First-principles data

| Crystal | Symmetry | Method | Remark | E_form [eV per atom] |
|---|---|---|---|---|
| rhombohedral GdGa3O6 | R3, No. 146 | r²SCAN | doubtful: it includes the strain energy of another functional's geometry | -2.41 |